{"compound": "KSSe3SiY", "space_group": "P21, #4", "method": "DFT-PBEsol", "cell volume per atom [Å3/atom]": 26.4}
{"compound": "CGe4Sn3", "space_group": "R3m, #160", "method": "MACE-MPA-0 (machine-learned potential)", "cell volume per atom [Å3/atom]": 24.2}
{"compound": "IrPTe", "space_group": "Pmn21, #31", "method": "PET-MAD-S 1.6+D3(BJ) (machine-learned potential)", "cell volume per atom [Å3/atom]": 19.0}
{"compound": "Ni3Sc2Si", "space_group": "P63/mmc, #194", "method": "PET-OMat-S (machine-learned potential)", "cell volume per atom [Å3/atom]": 13.8}
{"compound": "CdCu2MgO4", "space_group": "Cmmm, #65", "method": "DFT-PBEsol", "cell volume per atom [Å3/atom]": 10.1}
{"compound": "ordered Cd0.4Hg0.6Te", "space_group": "Imm2, #44", "method": "DFT-PBEsol", "cell volume per atom [Å3/atom]": 34.4}
{"compound": "Au2CuSr", "space_group": "R-3m, #166", "method": "DFT (r2SCAN)", "cell volume per atom [Å3/atom]": 22.7}
{"compound": "Cd3MgSe2Te2", "space_group": "Cmm2, #35", "method": "SCAN", "cell volume per atom [Å3/atom]": 31.0}
{"compound": "As2Ga3InP2", "space_group": "Cm, #8", "method": "PET-OMAD-S (machine-learned potential)", "cell volume per atom [Å3/atom]": 22.7}
{"compound": "YSc2GaO", "space_group": "Cmcm", "method": "DFT (r2SCAN)", "cell volume per atom [Å3/atom]": 18.1}
{"compound": "AlHf3Ru4", "space_group": "Pmmm, #47", "method": "DFT-PBEsol", "cell volume per atom [Å3/atom]": 15.7}
{"compound": "TiSn2Pt2Se10", "space_group": "C2/m", "method": "rVV10", "cell volume per atom [Å3/atom]": 24.3}
{"compound": "Al7Cu2Rh2", "space_group": "C2/m, #12", "method": "DFT (r2SCAN)", "cell volume per atom [Å3/atom]": 14.1}
{"compound": "Ir4Nb5Pd", "space_group": "P4/mmm, #123", "method": "PET-OMAD-S (machine-learned potential)", "cell volume per atom [Å3/atom]": 15.6}
{"compound": "AlCuSTe", "space_group": "Cc, #9", "method": "hybrid DFT (HSE06)", "cell volume per atom [Å3/atom]": 22.8}
{"compound": "Ga2Al3P5", "space_group": "C2", "method": "PET-OMAD-S+D3(BJ) (machine-learned potential)", "cell volume per atom [Å3/atom]": 19.8}